PBEsol+DMFT gives BaCoIrCu [Cm] a largest lasting moment of a d shell in the paramagnet of 0.965 μB, a largest instantaneous moment of a d shell of 1.638 μB and a mass enhancement of the quasiparticles of 2.310.
PBEsol+DMFT predicts that Rh₃Sn [Pm-3m, cubic] has a largest lasting moment of a d shell in the paramagnet of 0.105 μB, a largest instantaneous moment of a d shell of 1.231 μB and a mass enhancement of the quasiparticles of 1.181.
PBEsol+DMFT gives BaMoN₂ [P4/nmm, tetragonal] (on the lattice of BaSnN2) a largest lasting moment of a d shell in the paramagnet of 0.568 μB, a largest instantaneous moment of a d shell of 1.758 μB and a mass enhancement of the quasiparticles of 1.712.
PBEsol+DMFT predicts that BaNiZnF6 [P312] has a largest lasting moment of a d shell in the paramagnet of 1.934 μB and a largest instantaneous moment of a d shell of 1.951 μB.
PBEsol+DMFT gives NiCoGa2 [P4/mmm] a largest lasting moment of a d shell in the paramagnet of 0.173 μB, a largest instantaneous moment of a d shell of 1.379 μB and a mass enhancement of the quasiparticles of 1.357.
PBEsol+DMFT gives ordered MnS₀.₂Se₀.₆Te₀.₂ [R3m, rhombohedral] (on the lattice of Zn5SSe3Te) a largest lasting moment of a d shell in the paramagnet of 4.372 μB and a largest instantaneous moment of a d shell of 4.428 μB.
PBEsol+DMFT gives ordered Hf₀.₅Ti₀.₅SeTe [P3m1, trigonal] (-2% biaxial strain in the (0001) plane) a largest lasting moment of a d shell in the paramagnet of 0.080 μB, a largest instantaneous moment of a d shell of 1.512 μB and a mass enhancement of the quasiparticles of 1.104.
PBEsol+DMFT predicts that KFeO₃ [R3, rhombohedral] has a largest lasting moment of a d shell in the paramagnet of 2.813 μB and a largest instantaneous moment of a d shell of 3.088 μB.
PBEsol+DMFT predicts that ZnCu₃O₄ [Pm-3m, cubic] has a largest lasting moment of a d shell in the paramagnet of 0.921 μB and a largest instantaneous moment of a d shell of 0.962 μB.
PBEsol+DMFT predicts that LiPd₂Sn [Fm-3m, cubic] (on the lattice of ZrPd2Sn) has a largest lasting moment of a d shell in the paramagnet of 0.006 μB, a largest instantaneous moment of a d shell of 0.627 μB and a mass enhancement of the quasiparticles of 1.016.
PBEsol+DMFT gives PtPdSn₄ [P4/mmm, tetragonal] a largest lasting moment of a d shell in the paramagnet of 0.013 μB, a largest instantaneous moment of a d shell of 0.712 μB and a mass enhancement of the quasiparticles of 1.004.
PBEsol+DMFT predicts that Mo2SnN [R3m] has a largest lasting moment of a d shell in the paramagnet of 0.160 μB, a largest instantaneous moment of a d shell of 1.783 μB and a mass enhancement of the quasiparticles of 1.145.
PBEsol+DMFT predicts that RhIn₂ [P4/mmm, tetragonal] has a largest lasting moment of a d shell in the paramagnet of 0.049 μB, a largest instantaneous moment of a d shell of 1.140 μB and a mass enhancement of the quasiparticles of 1.065.
PBEsol+DMFT gives manganese tetraboride [Pnnm, orthorhombic] a largest lasting moment of a d shell in the paramagnet of 0.444 μB, a largest instantaneous moment of a d shell of 1.787 μB and a mass enhancement of the quasiparticles of 1.849.
PBEsol+DMFT gives TaVAu₁₀ [Imm2, orthorhombic] (remark: not the ground state) a largest lasting moment of a d shell in the paramagnet of 2.515 μB and a largest instantaneous moment of a d shell of 2.952 μB.
PBEsol+DMFT gives HfZr₂VN₄ [I4/mmm, tetragonal] (remark: not the ground state) a largest lasting moment of a d shell in the paramagnet of 2.087 μB and a largest instantaneous moment of a d shell of 2.490 μB.
PBEsol+DMFT predicts that MgZrNi₂ [P4/mmm, tetragonal] has a largest lasting moment of a d shell in the paramagnet of 0.066 μB, a largest instantaneous moment of a d shell of 0.986 μB and a mass enhancement of the quasiparticles of 1.201.
PBEsol+DMFT predicts that cubic perovskite BaNbO3 [Pm-3m] has a largest lasting moment of a d shell in the paramagnet of 0.197 μB, a largest instantaneous moment of a d shell of 1.489 μB and a mass enhancement of the quasiparticles of 1.250.
PBEsol+DMFT gives Mo₄CoP [I422, tetragonal] (on the lattice of Ta4CoP) a largest lasting moment of a d shell in the paramagnet of 0.278 μB, a largest instantaneous moment of a d shell of 1.806 μB and a mass enhancement of the quasiparticles of 1.250.
PBEsol+DMFT gives manganese telluride [Cmc2₁, orthorhombic] (+2.4% biaxial strain in the (100) plane) a largest lasting moment of a d shell in the paramagnet of 4.768 μB and a largest instantaneous moment of a d shell of 4.792 μB.
PBEsol+DMFT gives NiTa₂S₂O₄ [Cm, monoclinic] a largest lasting moment of a d shell in the paramagnet of 1.873 μB and a largest instantaneous moment of a d shell of 1.914 μB.
PBEsol+DMFT gives Mn₂FeSn [F-43m, cubic] a largest lasting moment of a d shell in the paramagnet of 3.481 μB and a largest instantaneous moment of a d shell of 3.649 μB.
PBEsol+DMFT gives WPdPt [Cmcm, orthorhombic] a largest lasting moment of a d shell in the paramagnet of 0.023 μB, a largest instantaneous moment of a d shell of 0.801 μB and a mass enhancement of the quasiparticles of 1.013.
PBEsol+DMFT predicts that NiAl₄ [I4/mmm, tetragonal] has a largest lasting moment of a d shell in the paramagnet of 0.020 μB, a largest instantaneous moment of a d shell of 0.930 μB and a mass enhancement of the quasiparticles of 1.048.
PBEsol+DMFT predicts that TiMoAl2 [Imm2] has a largest lasting moment of a d shell in the paramagnet of 0.152 μB, a largest instantaneous moment of a d shell of 1.761 μB and a mass enhancement of the quasiparticles of 1.159.
PBEsol+DMFT predicts that MoPt₃Zn₂ [P4/mmm, tetragonal] has a largest lasting moment of a d shell in the paramagnet of 0.136 μB, a largest instantaneous moment of a d shell of 1.788 μB and a mass enhancement of the quasiparticles of 1.069.
PBEsol+DMFT gives B19 TiAu [Pmma] (-3% biaxial strain in the (100) plane) a largest lasting moment of a d shell in the paramagnet of 0.509 μB, a largest instantaneous moment of a d shell of 1.724 μB and a mass enhancement of the quasiparticles of 1.519.
PBEsol+DMFT gives Ni₂CuAl₃ [P-3m1, trigonal] a largest lasting moment of a d shell in the paramagnet of 0.030 μB, a largest instantaneous moment of a d shell of 0.922 μB and a mass enhancement of the quasiparticles of 1.099.
PBEsol+DMFT predicts that Zr₃NiO [Cmcm, orthorhombic] (+1% biaxial strain in the (001) plane) has a largest lasting moment of a d shell in the paramagnet of 0.055 μB, a largest instantaneous moment of a d shell of 1.060 μB and a mass enhancement of the quasiparticles of 1.059.
PBEsol+DMFT gives Mn2VAl3 [P4/mmm] a largest lasting moment of a d shell in the paramagnet of 2.352 μB and a largest instantaneous moment of a d shell of 2.819 μB.
PBEsol+DMFT predicts that MnIn₂S₂Se₂ [P1, triclinic] (on the lattice of MnGa2S2Se2) has a largest lasting moment of a d shell in the paramagnet of 4.748 μB and a largest instantaneous moment of a d shell of 4.775 μB.
PBEsol+DMFT gives PtPdAgGa [Cmm2, orthorhombic] a largest lasting moment of a d shell in the paramagnet of 0.013 μB, a largest instantaneous moment of a d shell of 0.672 μB and a mass enhancement of the quasiparticles of 1.007.